Calculated properties

ωB97M-V//ωB97X-D3(BJ) gives gaseous SnMe3(NiPr2) (name: (diisopropylamido)trimethyltin) (remark: the ion is at best metastable) a Sn 5p weight in the excess-electron MO of the relaxed anion of 32 %, a Sn 5s weight in the excess-electron MO of the relaxed anion of 18 %, a N 2p weight in the excess-electron MO of the relaxed anion of 16 %, a C 2p weight in the excess-electron MO of the relaxed anion of 15 %, a H 1s weight in the excess-electron MO of the relaxed anion of 5 % and a C 2s weight in the excess-electron MO of the relaxed anion of 5 %.